DFT results

Formula, Space group, Theory, Result
CsRb2Bi2Cl9, P-3m1, r²SCAN+rVV10, hole effective mass in the ab plane 2.8 m_e; c-axis hole effective mass 0.57 m_e
CaAgBi2, P4/nmm, r²SCAN+rVV10, imaginary part of the interband dielectric function at 3 eV 16; imaginary part of the interband dielectric function at 5 eV 5.6
CsNaHg2Br6, R-3, HSE06, computed electronic band gap 3.27 eV
Hf2MoAl3, R-3m, r2SCAN, average net Bader charge per Hf atom 1.17 e; average net Bader charge per Mo atom -2.68 e; average net Bader charge per Al atom 0.11 e